Calculated properties

Within ωB97M-V//ωB97X-D3(BJ), the homogeneous gas-phase protolytic reaction between WOCl4 and CH3OH producing WO(CH3O)Cl3 and HCl (remark: this method missed its lab check on activation energies) is found to have a ΔH‡(298 K) relative to separated reactants on the singlet surface of -7.3 kJ/mol.
Within r²SCAN ΔSCF, a Ga atom (neighbours O at 1.84, 1.89, 2.03 and 2.09 Å; H at 1.62 Å; nearest metal Zn at 2.80 Å; 1.62 Å from the defect) at interstitial H (charge -1; as H on metal; nearest metals Ga at 1.6 Å, Zn at 2.0 Å, Ga at 2.6 Å, Zn at 3.1 Å and In at 3.2 Å) in underdense amorphous InGaZnO4 of density 5.53 g/cm³ (remark: not checked against measurements; a learned potential made the glass; usually not the lowest form at this charge; without the cell's charged background, about 0.2 eV higher per unit of positive charge) is found to have a Ga 2p BE shift vs. mean Ga BE of the defect-free film of -0.30 eV.
Within B2GP-PLYP-D3(BJ)//ωB97X-D3(BJ), the gas-phase dissociative ionization e⁻ + SeCl(OEt) → Se(OEt) + Cl⁺ + 2 e⁻ (remark: not checked against measurements) is found to have a thermochemical threshold at 0 K of 15.46 eV.
N2 on Co/Si-terminated CoSi2(110) was studied in rev-vdW-DF2 (remark: this method missed its lab check on binding energies), where its ΔG of adsorption at 200 °C and a pressure of 10 Pa, harmonic adsorbate model equals 0.45 eV, its ΔG of adsorption at 300 °C and a pressure of 10 Pa, harmonic adsorbate model equals 0.68 eV and its ΔG of adsorption at 400 °C and a pressure of 10 Pa, harmonic adsorbate model equals 0.90 eV.